orthorhombic TaNb2CN2(010) surface (Immm, orthorhombic), t_film = 4.4 Å
functional: DFT (LDA)
workfunction: 3.61 eV

Au3CuIn2 (P4mm), (110) surface, 10.0 Å film
functional: WC
workfunction: 4.60 eV

TaC, slab model of the (110) surface, thickness t ≈ 8 Å
functional: optB86b-vdW
workfunction: 4.26 eV

orthorhombic WMo(010) surface (Cmmm, orthorhombic), t_film = 11.2 Å
functional: DFT-PBEsol
workfunction: 4.71 eV